r2SCAN run on Li2LaNpO2Se2 (P4mm) finished: main component Vzz of the EFG tensor at Li = 0.034 ×10²¹ V/m², Li quadrupolar asymmetry parameter ηQ = 0.71, magnitude of the Li quadrupole coupling constant = 0.033 MHz, Li NQR frequency ν_NQR (highest line) = 0.018 MHz, main component Vzz of the EFG tensor at La = 7.94 ×10²¹ V/m², La quadrupolar asymmetry parameter ηQ = 0.00
r2SCAN run on HfZrCTe (#160) finished: main component Vzz of the EFG tensor at Hf = 11.9 ×10²¹ V/m², Hf quadrupolar asymmetry parameter ηQ = 0.00, magnitude of the Hf quadrupole coupling constant = 970 MHz, Hf NQR frequency ν_NQR (highest line) = 208 MHz, main component Vzz of the EFG tensor at Zr = 3.46 ×10²¹ V/m², Zr quadrupolar asymmetry parameter ηQ = 0.00
r2SCAN run on La2YSnC (#123) finished: main component Vzz of the EFG tensor at La = -33.9 ×10²¹ V/m², La quadrupolar asymmetry parameter ηQ = 0.02, magnitude of the La quadrupole coupling constant = 169 MHz, La NQR frequency ν_NQR (highest line) = 36.2 MHz, main component Vzz of the EFG tensor at Y = -26.0 ×10²¹ V/m², Y quadrupolar asymmetry parameter ηQ = 0.00
r2SCAN run on Sc4Mo2Sn3C3 (C2/c) finished: main component Vzz of the EFG tensor at Mo = 5.06 ×10²¹ V/m², Mo quadrupolar asymmetry parameter ηQ = 0.59, magnitude of the Mo quadrupole coupling constant = 2.69 MHz, Mo NQR frequency ν_NQR (highest line) = 0.761 MHz
r2SCAN+rVV10 run on K2Sm2USe6 (#12) finished: main component Vzz of the EFG tensor at K = -1.14 ×10²¹ V/m², K quadrupolar asymmetry parameter ηQ = 0.08, magnitude of the K quadrupole coupling constant = 1.67 MHz, K NQR frequency ν_NQR (highest line) = 0.835 MHz
r2SCAN+rVV10 run on YTe5 (Cmcm) finished: main component Vzz of the EFG tensor at Y = 1.25 ×10²¹ V/m², Y quadrupolar asymmetry parameter ηQ = 0.42
r2SCAN run on Rh2GaSn (#123) finished: main component Vzz of the EFG tensor at Rh = 0.45 ×10²¹ V/m², Rh quadrupolar asymmetry parameter ηQ = 0.00, main component Vzz of the EFG tensor at Ga = -0.54 ×10²¹ V/m², Ga quadrupolar asymmetry parameter ηQ = 0.00, magnitude of the Ga quadrupole coupling constant = 2.24 MHz, Ga NQR frequency ν_NQR (highest line) = 1.12 MHz
r2SCAN run on V4WRh (C2/m) finished: main component Vzz of the EFG tensor at W = 21.0 ×10²¹ V/m², W quadrupolar asymmetry parameter ηQ = 0.28, main component Vzz of the EFG tensor at Rh = 9.02 ×10²¹ V/m², Rh quadrupolar asymmetry parameter ηQ = 0.25